Simulation summary

Al12Y17 (I-43m, cubic); r²SCAN; Al-site V_zz: 2.16 ×10²¹ V/m²; Al quadrupolar asymmetry parameter η_Q: 0.19; magnitude of the Al quadrupole coupling constant: 7.66 MHz; highest Al NQR frequency: 2.28 MHz
C18H15ClN4O2 (P-1, triclinic); r2SCAN+rVV10; electron effective mass at 30° from the normal to the ac plane: 1.7 mₑ; electron effective mass along a direction 10° from [1−1−1]: 3.9 mₑ; m_e* at 20° from a: 13 mₑ
alpha-UNa2O4; r2SCAN shifted to the HSE06 gap with spin–orbit coupling; long-wavelength limit of the optical refractive index n_∞: 1.88; high-frequency dielectric constant: 3.52; real refractive index (589 nm): 1.92; long-wavelength birefringence: 0.201; Δn at 589 nm: 0.229; Abbe value: 27
Nb5HfC6 (C2/m, monoclinic); r²SCAN; density of states at the Fermi energy including spin-orbit interaction: 0.33 per eV per atom; atomisation energy per atom including spin-orbit effects: 7.67 eV per atom
InTeSe (P21/c); r2SCAN+rVV10; Se-site V_zz: 30.4 ×10²¹ V/m²; Se quadrupolar asymmetry parameter η_Q: 0.60
PdCoP (P4/nmm, tetragonal); r²SCAN; worst-axis resistivity scaling figure of merit ρ_0 × λ: 32.6 ×10⁻¹⁶ Ω m²
Ga2Ir2CoMnTi2 (P-4m2, tetragonal); r²SCAN; Ti 3d partial density of states at the Fermi level per eV per Ti atom: 0.41; Mn 3d partial density of states at the Fermi level per eV per Mn atom: 0.60; Co 3d partial density of states at the Fermi level per eV per Co atom: 0.16; Ir 5d partial density of states at the Fermi level per eV per Ir atom: 0.18; Ga 4s partial density of states at the Fermi level per eV per Ga atom: 0.016; Ga 4p partial density of states at the Fermi level per eV per Ga atom: 0.13
La2Ni3AlSi4 (P-4m2); r²SCAN; mean Bader atomic volume of lanthanum: 19.9 Å3; mean Bader atomic volume of nickel: 15.0 Å3; mean Bader atomic volume of aluminum: 7.6 Å3; mean Bader atomic volume of silicon: 18.5 Å3
Sc3PtCu2In3 (P-62m); r²SCAN; Sc-site V_zz: 0.47 ×10²¹ V/m²; Sc quadrupolar asymmetry parameter η_Q: 0.18; magnitude of the Sc quadrupole coupling constant: 2.49 MHz; highest Sc NQR frequency: 0.532 MHz; Cu-site V_zz: 3.91 ×10²¹ V/m²; Cu quadrupolar asymmetry parameter η_Q: 0.00
LiTb5Sn3 (P63/mcm); r²SCAN; total magnetic moment μ_tot excluding 4f electrons: 2.96 μB per formula unit; magnetization excluding 4f moments: 0.14 T; Fermi-level spin polarization in percent (4f moments excluded): 30
GaAuSc (P-62m, hexagonal); r²SCAN; E_form: -0.8 eV per atom
Ga5CuPd6 (P2/m, monoclinic); r²SCAN; width of the hyperbolic frequency range: 0.00 eV; absorptive part ε_2 of the interband dielectric function averaged from 800 to 2500 nm: 14
GaSb3P6O24 (R3, rhombohedral); r²SCAN; energy above the convex hull: 0.0 meV atom⁻¹; cohesive energy (E_coh): 5.00 eV per atom; crystallographic density D_x: 3.79 g/cm3; energy of formation including the spin-orbit interaction: -2.084 eV per atom
C6H14O9 (C2/c); HSE; calculated band-gap energy: 7.0 eV
IrSnCaO6 (P-31c, trigonal); r²SCAN; Ca-site V_zz: -0.43 ×10²¹ V/m²; Ca quadrupolar asymmetry parameter η_Q: 0.26; magnitude of the Ca quadrupole coupling constant: 0.426 MHz; highest Ca NQR frequency: 0.091 MHz; Sn-site V_zz: 6.93 ×10²¹ V/m²; Sn quadrupolar asymmetry parameter η_Q: 0.03
Nb2Mo8Ga (C2/m); r²SCAN; ε_2 at 0.5 eV excluding the intraband (Drude) term: 139; ε_2 at 0.75 eV excluding the intraband (Drude) term: 83; ε_2 at 1 eV excluding the intraband (Drude) term: 65; ε_2 at 1.25 eV excluding the intraband (Drude) term: 55; ε_2 at 1.5 eV excluding the intraband (Drude) term: 46; ε_2 at 2 eV excluding the intraband (Drude) term: 34
Ba2Pd6GaSn (C2/m); r²SCAN; Ba-site V_zz: 2.69 ×10²¹ V/m²; Ba quadrupolar asymmetry parameter η_Q: 0.21; magnitude of the Ba quadrupole coupling constant: 15.3 MHz; highest Ba NQR frequency: 7.72 MHz; Ga-site V_zz: -12.9 ×10²¹ V/m²; Ga quadrupolar asymmetry parameter η_Q: 0.08
PdCuSbSe3 (P212121, orthorhombic); r²SCAN; B/G: 2.22; compressional wave velocity: 3.19 km/s; shear-wave speed c_s: 1.70 km/s; Debye velocity: 1.90 km/s; Debye temperature: 199 K; glass limit of κ_lat: 0.45 W/m-K
AuMn4S8 (F-43m, cubic); r²SCAN; ε_1 at 633 nm: 5.3; imaginary relative permittivity (2nk) at 633 nm: 11
Y6Al3O (Cmc21); r²SCAN; modulus of rigidity: 28.6 GPa; Young's modulus E: 73.7 GPa; Poisson's ratio: 0.29; crystallographic density D_x: 4.09 g/cm3; bulk modulus: 58.1 GPa; universal anisotropy index A^U: 0.34
Sc8La (I4/mmm, tetragonal); r²SCAN; calculated band-gap energy: 0.0 eV
Ni10LaCa (Pmmm, orthorhombic); r²SCAN; magnetisation μ_0M: 0.30 T; spin polarization of the density of states at the Fermi level: -60 %
MoTiN (P4/nmm, tetragonal); r²SCAN; ε_1 at 633 nm: 5.6; imaginary relative permittivity (2nk) at 633 nm: 29
Cu3Mg9Sr (C2/m, monoclinic); r²SCAN; worst-axis resistivity scaling figure of merit ρ_0 × λ: 16.1 ×10⁻¹⁶ Ω m²